Computed values

Calculations on HfS4Sn (space group P2/m) with r2SCAN+D3(BJ)-ATM yield a ΔE_mix vs. P-3m1 HfS2 and P-3m1 SnS2 of 59.83 meV per atom.